Simulation summary

According to SevenNet-l3i5 (machine-learned potential), CoBiS (Pmn2_1, no. 31) (+2.25% biaxial strain in (010), no Poisson relaxation) has a minimum optical phonon frequency ω_min at the Γ point (imaginary modes negative) of 58.47 cm-1.

According to PET-OMat-S (machine-learned potential), WSi5C6 (C222, no. 21) has a minimum optical phonon frequency ω_min at the Γ point (imaginary modes negative) of 159.7 cm-1.

According to r2SCAN, Ti3Si4C7 (R3m) (+1% biaxial strain in the (10-10) plane) has a minimum optical phonon frequency ω_min at the Γ point (imaginary modes negative) of 50.15 cm-1, a ⟨ε∞⟩ of 11.11 and a mean long-wavelength refractive index of 3.333.

At the HSE06 level, half-Heusler TiIrAs (F-43m) (at 2 GPa) shows a minimum optical phonon frequency ω_min at the Γ point (imaginary modes negative) of 215.7 cm-1.

According to r2SCAN, NbAuLi (Cmme, no. 67) has a minimum optical phonon frequency ω_min at the Γ point (imaginary modes negative) of 39.18 cm-1.

At the HSE06 level, BaAu2Ga2 (I4/mmm, no. 139) (+1.5% [001] uniaxial strain) shows a minimum optical phonon frequency ω_min at the Γ point (imaginary modes negative) of 54.86 cm-1.

According to r2SCAN+D3(BJ), Th3Se3H3IBr2 (Cm) has a minimum optical phonon frequency ω_min at the Γ point (imaginary modes negative) of 59.39 cm-1.

According to HSE06, Nb3Al2 (P4/mbm) has a minimum optical phonon frequency ω_min at the Γ point (imaginary modes negative) of 110.4 cm-1.

At the PET-MAD-S 1.6 (machine-learned potential) level, ScAgPb (F-43m, no. 216) shows a minimum optical phonon frequency ω_min at the Γ point (imaginary modes negative) of 132.8 cm-1.

At the PET-OMAD-S (machine-learned potential) level, Sb2AlP2As (P-3m1, no. 164) shows a minimum optical phonon frequency ω_min at the Γ point (imaginary modes negative) of -63.95 cm-1.

According to HSE06, gamma-molybdenum monocarbide (biaxially strained by +1% in the (0001) plane) has a minimum optical phonon frequency ω_min at the Γ point (imaginary modes negative) of 527.1 cm-1.

At the SevenNet-0 (machine-learned potential) level, LaRhSi (P4/nmm, no. 129) shows a minimum optical phonon frequency ω_min at the Γ point (imaginary modes negative) of 59.80 cm-1.

At the EAM (force field) level, Mo3Co (Cmmm, no. 65) (remark: doubtful: it relaxed to a cell whose proportions differ from the given one's by over 8%) shows a minimum optical phonon frequency ω_min at the Γ point (imaginary modes negative) of 71.26 cm-1.

At the MACE-MPA-0 (machine-learned potential) level, Al3B2N4Sb (R3m, no. 160) shows a minimum optical phonon frequency ω_min at the Γ point (imaginary modes negative) of 37.11 cm-1.

According to r2SCAN, MgZnHgO3 (P2/m, no. 10) (+2% [001] uniaxial strain) has a minimum optical phonon frequency ω_min at the Γ point (imaginary modes negative) of 68.29 cm-1, a ⟨ε∞⟩ of 5.441 and a mean long-wavelength refractive index of 2.333.

According to r2SCAN, cubic CsYbCl3 (+2.4% [110] uniaxial strain, lateral dimensions fixed) has a minimum optical phonon frequency ω_min at the Γ point (imaginary modes negative) of 37.00 cm-1.

At the r2SCAN level, GaAlNP (P3m1, no. 156) (-1.5% [11-20] uniaxial strain) shows a minimum optical phonon frequency ω_min at the Γ point (imaginary modes negative) of 72.79 cm-1.

At the LDA level, GeC (Imm2) shows a minimum optical phonon frequency ω_min at the Γ point (imaginary modes negative) of 174.5 cm-1.

According to HSE06, Hf2Ti2C (P-3m1, no. 164) (in the Hf2Ti2O lattice) has a minimum optical phonon frequency ω_min at the Γ point (imaginary modes negative) of 90.50 cm-1.

According to PET-OMat-S (machine-learned potential), In4BPAs4 (Imm2, no. 44) has a minimum optical phonon frequency ω_min at the Γ point (imaginary modes negative) of -152.4 cm-1.

At the r2SCAN level, B2 PdIn (+1.6% [110] uniaxial strain, lateral dimensions fixed) shows a minimum optical phonon frequency ω_min at the Γ point (imaginary modes negative) of 126.2 cm-1.

At the PBEsol level, AgC2N3 (silver dicyanamide) (Pnma, no. 62) (-3% [001] uniaxial strain, lateral dimensions fixed) shows a minimum optical phonon frequency ω_min at the Γ point (imaginary modes negative) of -31.91 cm-1, a ⟨ε∞⟩ of 3.756 and a mean long-wavelength refractive index of 1.938.

At the BLYP level, B2 NiMn (Pm-3m, no. 221) (+1.5% [001] uniaxial strain) shows a minimum optical phonon frequency ω_min at the Γ point (imaginary modes negative) of 206.7 cm-1.

According to MACE-MPA-0 (machine-learned potential), full-Heusler FeCo2Ge (-0.8% [111] uniaxial strain) has a minimum optical phonon frequency ω_min at the Γ point (imaginary modes negative) of 190.7 cm-1.

According to PBEsol, SnSi3 (P3m1) (on the lattice of GeSi3) has a minimum optical phonon frequency ω_min at the Γ point (imaginary modes negative) of 14.81 cm-1.

According to r2SCAN, MgZrZn (P4/nmm) has a minimum optical phonon frequency ω_min at the Γ point (imaginary modes negative) of 76.98 cm-1.

According to r2SCAN, CsRbScInO4 (P2/m) (on the lattice of CsRbTlInO4) has a minimum optical phonon frequency ω_min at the Γ point (imaginary modes negative) of 35.10 cm-1, a ⟨ε∞⟩ of 4.000 and a mean long-wavelength refractive index of 2.000.

At the HISS level, RhTeS2 (C2/m, no. 12) shows a minimum optical phonon frequency ω_min at the Γ point (imaginary modes negative) of -40.65 cm-1.

At the r2SCAN level, AuGeTaO5 (C2/c, no. 15) (in the AgGeTaO5 lattice) shows a minimum optical phonon frequency ω_min at the Γ point (imaginary modes negative) of -98.43 cm-1, a ⟨ε∞⟩ of 4.857 and a mean long-wavelength refractive index of 2.204.

At the PBEsol level, Ca4Sn2TeSe5 (C2/m, no. 12) shows a minimum optical phonon frequency ω_min at the Γ point (imaginary modes negative) of 55.60 cm-1.

According to PBEsol, ZrSnO4 (Cmmm, no. 65) has a minimum optical phonon frequency ω_min at the Γ point (imaginary modes negative) of 116.8 cm-1, a mean κ_lat (T = 300 K) of 26.41 W/mK and an average lattice thermal conductivity of the isotopically pure crystal at 300 K of 27.09 W/mK.

At the WC level, stannite Cu2HgSiTe4 (I-42m, no. 121) shows a minimum optical phonon frequency ω_min at the Γ point (imaginary modes negative) of 31.28 cm-1.